Computed values

Pt2SiAs (P21/m) by r²SCAN => incompressibility 153 GPa
cobalt manganese oxide Co2Mn3O8 (Pmn2_1) by r2SCAN+U => incompressibility 165 GPa
CoRhSi (Pnma) by r²SCAN => incompressibility 222 GPa
Mn-Zn compound Mn3Zn (P4/mmm) by r²SCAN => incompressibility 86 GPa
Fe-Ni compound FeNi7 (Fm-3m) by r²SCAN => incompressibility 215 GPa
B2 VRu (Pm-3m) by r²SCAN => incompressibility 250 GPa
lithium chromium titanium oxide Li11Cr3Ti4O18 (C2/m) by r2SCAN+U => incompressibility 125 GPa
Co5Ir2Ga (Cmmm) by r²SCAN => incompressibility 213 GPa
sodium manganese iron oxide NaMnFeO5 (Cmc2_1) by r²SCAN => incompressibility 83 GPa
cobalt germanide Co4Ge (I4/m) by r²SCAN => incompressibility 176 GPa
V7Tc7Ni3Al4B14 (Amm2) by GGA-PBEsol => incompressibility 263 GPa
Sc-Mn-Fe-Ru compound Sc2MnFeRu2 (Ama2) by r²SCAN => incompressibility 135 GPa
calcium magnesium vanadium oxide CaMg7V6O14 (R-3) by r2SCAN+U => incompressibility 168 GPa
manganese phosphide Mn3P (I4/mmm) by r²SCAN => incompressibility 104 GPa
VRuRhIr (Pmmm) by r²SCAN => incompressibility 311 GPa
AlAsO4 (P3_121) by r2SCAN+rVV10 => incompressibility 38 GPa; vs expt.: bulk modulus 36 GPa (trigonal)
Co-Nb-In compound Co2NbIn (Fm-3m) by r²SCAN => incompressibility 182 GPa
Mn2RhSi (I-4m2) by r²SCAN => incompressibility 147 GPa
strontium calcium ruthenium hydride Sr5CaRu3H18 (Imm2) by r²SCAN => incompressibility 54 GPa
Ti-Ta-Fe compound Ti7TaFe8 (Pm-3m) by r²SCAN => incompressibility 147 GPa
nickel oxide Ni7O8 (P-3m1) by r2SCAN+U => incompressibility 195 GPa
copper manganese tantalum fluoride Cu8MnTa10F60 (P-1) by r2SCAN+U => incompressibility 5 GPa
ordered Mg0.5Hg0.5NiO2 (P-3m1) by r2SCAN+U => incompressibility 159 GPa
Ti-Mn-Ga compound Ti2Mn3Ga (P6_3/mmc) by r²SCAN => incompressibility 81 GPa
magnesium hafnium fluoride MgHfF6 (Fm-3m) by r²SCAN => incompressibility 83 GPa
yttrium molybdenum boride YMoB4 (Pbam) by r2SCAN+rVV10 => incompressibility 224 GPa
Mn3O2Se (C2/c) by r²SCAN => incompressibility 64 GPa
ZnMn2(PO4)2·H2O (P2_1/c) by r2SCAN+U => incompressibility 82 GPa
copper cobalt oxide CuCo2O3 (P3m1) by r2SCAN+U => incompressibility 155 GPa
Li8O(SO4)3 (Fm-3c) by r²SCAN => incompressibility 42 GPa
Na2RuSbO6 (R-3) by r²SCAN => incompressibility 87 GPa
MgZr2O2N2 (F-43m) by r²SCAN => incompressibility 158 GPa